Simulation summary

Formula & Symmetry & Theory & Result \\
\hline
monoclinic C9H8BrIOSe & P21 & r2SCAN+rVV10 & ⟨V_Bader⟩(C) 11.0 Å³; ⟨V_Bader⟩(H) 5.7 Å³; ⟨V_Bader⟩(O) 16.1 Å³; ⟨V_Bader⟩(Se) 27.5 Å³; ⟨V_Bader⟩(I) 45.2 Å³; ⟨V_Bader⟩(Br) 35.7 Å³ \\
tetragonal Ga3Co4Ge & P4/mmm & DFT (r2SCAN) & ε_1 at 633 nm 1.6; imaginary dielectric function ε_2(633 nm) 15 \\
rhombohedral AlZnCuBa & R3m & DFT (r2SCAN) & shortest Cu–Al bond length 2.52 Å; shortest Zn–Al bond length 2.56 Å; shortest Ba–Cu bond length 3.25 Å \\
orthorhombic Au6Pd6Ca & Immm & DFT (r2SCAN) & bulk resistivity times mean free path along the axis where the product is largest 15.9 ×10⁻¹⁶ Ω m² \\